{"formula": "(11-20)-oriented Na2SrO2 surface", "sg": "No. 164", "case": "7.5 Å slab", "xc": "HISS+SOC", "remark": "doubtful: it includes the strain energy of another functional's geometry", "γ_surf [J m-2]": 0.9}
{"formula": "γ-Nb5Si3", "case": "Sb dopant on a Nb site (Sb_{Nb}) (8-fold site), site fraction 1/20", "xc": "SCAN+rVV10", "N(E) within ~0.4 eV of E_F [states/eV per atom]": 0.659}
{"formula": "Cu3NiAl4", "sg": "No. 123", "xc": "optB88-vdW", "formation enthalpy [eV atom⁻¹]": -0.3}
{"formula": "Ti3GaC", "sg": "No. 65", "case": "neutral native Ti interstitial (Ti_{i}), supercell of 30 atoms", "xc": "GGA-PBEsol", "remark": "doubtful: the average over energy may be far from the value at the Fermi level itself, and can even change the other way", "N(E) within ~0.4 eV of E_F [states/eV per atom]": 0.688}
{"formula": "ordered ZrPdCuGa0.5Al0.5", "sg": "No. 115", "case": "neutral Ga-on-Al antisite defect (Ga_{Al}), supercell size: 32 atoms, reference: pure elements", "xc": "r²SCAN+D3(BJ)", "E_form [eV]": 0.2}
{"formula": "MgSc2SnO6", "sg": "No. 146", "case": "Ag dopant on a Mg site (Ag_{Mg}), site fraction 1/4", "xc": "GGA-PBEsol", "ΔE_sub [eV]": 6.5}
{"formula": "Sb2S3", "case": "neutral S vacancy (site 2 of 3) in a sheet, 30-atom cell", "xc": "SOGGA", "E_vac − E_VBM [eV]": 4.7}
{"formula": "LaAgZn2", "sg": "No. 225", "case": "neutral vacant Zn site (Va_{Zn}), supercell size: 32 atoms, reference: pure elements", "xc": "PET-OMat-S (machine-learned potential)", "E_form [eV]": 0.5}
{"formula": "TiIrCuAl", "sg": "F-43m", "xc": "r²SCAN", "N(E) within ~0.2 eV of E_F [states/eV per atom]": 0.779, "mean Fermi velocity ⟨v_F⟩ [10⁵ m/s]": 2.947}
{"formula": "MoCo3Al2", "sg": "P4/mmm", "case": "(101) surface, 13.1 Å film", "xc": "DFT-LDA", "computed electronic band gap [eV]": 0.0}
{"formula": "(100)-oriented tetragonal CsAgCl2 surface", "case": "12.4 Å slab", "xc": "mBEEF", "electron affinity χ [eV]": 2.6}
{"formula": "Ba2Cu4Zn5", "sg": "No. 12", "xc": "OFR2", "computed electronic band gap [eV]": 0.0}
{"formula": "CuAl3", "sg": "No. 166", "case": "Sn dopant on an Al site (Sn_{Al}) (site 1 of 4), site fraction 1/24", "xc": "PET-OMAD-S (machine-learned potential)", "ΔE_sub [eV]": 0.8}
{"formula": "zinc-blende BeSe", "case": "Co dopant on a Be site (Co_{Be}), site fraction 1/16", "xc": "B3LYP", "computed maximum gap around the Fermi energy [eV]": 3.010, "computed ε(lowest unoccupied) − ε(highest occupied) [eV]": 3.010, "net μ_spin per cell [Bohr magnetons]": 3, "maximum site-projected spin moment [Bohr magnetons]": 2.456, "measured": "undoped BeSe (F-43m): band gap = 4.2 eV"}
{"formula": "Rb2HgGeSe4", "sg": "No. 121", "xc": "DFT-LDA", "computed electronic band gap [eV]": 1.5}
{"formula": "(110)-oriented Sc2ZrPd surface", "sg": "No. 123", "case": "7.0 Å slab", "xc": "r²SCAN+SOC", "γ_surf [J m-2]": 1.4}